Simulation summary

formula	symmetry	case	theory	DFT-RPBE adsorption energy E_ads of S [eV]
orthorhombic manganese germanide (Mn11Ge8)	Pnma	(001) surface	RPBE	-1.70
orthorhombic intermetallic SmRhIn2(112) slab	Cmcm	-	RPBE	-1.40
ScMg2Ni	Cmcm	(001) surface, slab: large	RPBE	-2.59
tetragonal intermetallic Hf3Tc2Ni(110) slab	P4/mmm	slab: large	RPBE	-2.88